Simulation summary

Calculations on the Si_Cu-O_i pair in Cu (space group Fm3̄m) (supercell: 108 sites, separation: 1.67 Å, shared host neighbors: none, Cu neighbors of O: 4) with DFT (r2SCAN) yield a closest O-Cu contact of 2.04 Å.